B4 MgSe, substitutional I impurity at the Se site, substitution level 1/36
functional: DFT (r2SCAN)
substitutional energy: 2.73 eV

CrMn2AuN [P2], Ag substituting for Au, 1 in 6
functional: DFT (PBEsol)
substitutional energy: 0.77 eV

Hf2Si [I4/mcm], Au substituting for Si, 1 in 8
functional: hybrid DFT (HSE06)
substitutional energy: 2.09 eV

FeLaP$_2$Ru [I$\bar{4}$m2, #119], substitutional Lu impurity at the La site, substitution level 1/5
functional: DFT (r2SCAN)
substitutional energy: 0.93 eV

AsCu$_3$S$_4$ [P$\bar{4}$3m, #215], substitutional Mg impurity at the As site, substitution level 1/4
functional: PET-MAD-S 1.6 (machine-learned potential)
substitutional energy: -2.44 eV

MoSe$_3$TeZr [P3m1, #156], substitutional Cl impurity at the Se site (site 2 of 3), substitution level 1/12
functional: rVV10
substitutional energy: 0.21 eV

GeLi$_2$S$_4$Sn [Cm, #8], substitutional Si impurity at the Ge site, substitution level 1/4
functional: DFT (LDA)
remark: doubtful: it includes the strain energy of another functional's geometry
substitutional energy: -1.03 eV

C$_8$MoSi$_7$ [I$\bar{4}$m2, #119], substitutional Ge impurity at the Si site (site 1 of 2), substitution level 1/14
functional: DFT (PBEsol)
substitutional energy: 1.23 eV

Cu$_2$MgSc [Fm$\bar{3}$m, #225], substitutional Cd impurity at the Mg site, substitution level 1/8
functional: hybrid DFT (HSE06)
substitutional energy: -0.07 eV

C$_4$Nb$_3$Ta$_3$W$_2$ [P3m1, #156], substitutional P impurity at the C site (next to 3 Nb and 3 W), substitution level 1/16
functional: DFT (PBEsol)
substitutional energy: 1.77 eV

GeRh$_3$Y$_2$ [R$\bar{3}$m, #166], substitutional Ga impurity at the Ge site, substitution level 1/4
functional: hybrid DFT (HSE06)
substitutional energy: 0.24 eV

IrRhY$_2$ [P4/mmm, #123], substitutional Au impurity at the Rh site, substitution level 1/8
functional: DFT (r2SCAN)
substitutional energy: -0.03 eV

GaIn$_3$S$_4$Te$_2$ [Cm, #8], substitutional Cl impurity at the S site (site 4 of 4), substitution level 1/12
functional: r2SCAN+SOC
remark: doubtful: it includes the strain energy of another functional's geometry
substitutional energy: 0.03 eV

Ag2CuTaTe4 [P-42m], cadmium replacing copper (Cd_Cu), 1 in 4
functional: DFT (LDA)
remark: doubtful: it includes the strain energy of another functional's geometry
substitutional energy: 1.09 eV

Pt$_7$Sr$_3$Zn$_2$ [C2/m, #12], substitutional Ga impurity at the Zn site, substitution level 1/6
functional: DFT (r2SCAN)
substitutional energy: -0.40 eV

Ir$_3$Zn$_7$ [P$\bar{1}$, #2], substitutional Al impurity at the Zn site (site 4 of 4), substitution level 1/21
functional: r2SCAN+rVV10
substitutional energy: -0.47 eV

IrMgP [P2$_1$/c, #14], substitutional Pt impurity at the Ir site, substitution level 1/8
functional: hybrid DFT (HSE06)
substitutional energy: 0.19 eV

cubic perovskite BaO$_3$Zr, substitutional Pd impurity at the Zr site, substitution level 1/8
functional: DFT (r2SCAN)
substitutional energy: 9.93 eV

hexagonal Ni$_3$Sn, substitutional Ag impurity at the Sn site, substitution level 1/6
functional: r2SCAN+rVV10
substitutional energy: 1.81 eV

BiMnO$_5$V [P1, #1], substitutional Ag impurity at the Mn site, substitution level 1/4
functional: hybrid DFT (HSE06)
substitutional energy: 3.94 eV

N$_5$V$_2$W$_3$ [P$\bar{6}$m2, #187], substitutional Ti impurity at the vanadium site, substitution level 1/8
functional: hybrid DFT (HSE06)
remark: doubtful: it includes the strain energy of another functional's geometry
substitutional energy: -1.44 eV

Pt$_2$Si$_2$U [Fmmm, #69], substitutional Lu impurity at the U site, substitution level 1/6
functional: PBEsol+D3(BJ)-ATM
remark: doubtful: it includes the strain energy of another functional's geometry
substitutional energy: -1.58 eV

La5Sb3 [P63/mcm], Bi substituting for Sb, 1 in 12
functional: WC
remark: doubtful: it includes the strain energy of another functional's geometry
substitutional energy: 0.46 eV

AgF$_6$Rb$_2$Sc [I4/mmm, #139], substitutional Br impurity at the F site, substitution level 1/18
functional: SevenNet-l3i5 (machine-learned potential)
substitutional energy: 2.83 eV